DFT results

compound; system; theory; remark; result
bromine adatom on unpassivated Si(100) with dimers buckled in a p(2×2) pattern; coverage of 0.85 nm⁻²; RPBE-D3//r2SCAN+rVV10; the same calculation in r2SCAN+rVV10 missed its lab check; "adsorption energy (negative if bound) -3.19 eV; adsorption energy (against half a free Br2 molecule) -2.07 eV"
SOCl₂(ads) on surface-fluorinated monoclinic-phase HfO₂(-111) with 18.3 F per 100 Å²; molecular adsorption, coverage 0.76 nm⁻²; RPBE-D3//r2SCAN+rVV10; "not checked against measurements; the surface is metastable, as it has a lower form; a bond of the surface opens"; adsorption energy (negative if bound) -0.30 eV
Te(iPr)2 adsorbed on hydroxylated α-Al2O3(0001), with 15.3 bridging OH per nm²; coverage 0.73 per nm², intact; r2SCAN+rVV10; not checked against measurements; adsorption energy (negative if bound) -0.76 eV
NEt3 adsorbed on amorphous SiO2 with 4.1 F per nm²; molecular adsorption, coverage 0.69 nm⁻²; rev-vdW-DF2//r2SCAN+rVV10; "not checked against measurements; one small patch, and a learned potential made the glass; the surface is metastable, as it has a lower form"; adsorption energy (negative if bound) -0.52 eV
atomic F on O-precovered Mo(110) (6.2 O/nm²); lateral cell area: 1.12 nm²; RPBE//rev-vdW-DF2; the same calculation in rev-vdW-DF2 missed its lab check on clean surfaces; "adsorption energy (negative if bound) -4.55 eV; change in adsorption energy from the clean surface (positive if weaker) 0.06 eV"
HfCp2Cl2 adsorbed on Ru(0001), with a full layer of H in fcc hollows; coverage 0.99 per nm², intact; vdW-DF2; not checked against measurements; adsorption energy (negative if bound) -0.61 eV
acetylacetone (enol) adsorbed on β-Si3N4(0001) with 6.0 OH and 6.0 NH per nm²; molecular adsorption, coverage 0.67 nm⁻²; CCSD(T)-corrected RPA+rSE//r2SCAN+rVV10; "not checked against measurements; the surface is metastable, as it has a lower form"; adsorption energy (negative if bound) -0.69 eV
SiH2Cl2 adsorbed on 4H-SiC(0001), with one H on each top Si atom; coverage 1.02 per nm², intact; rev-vdW-DF2//r2SCAN+rVV10; not checked against measurements; adsorption energy (negative if bound) -0.24 eV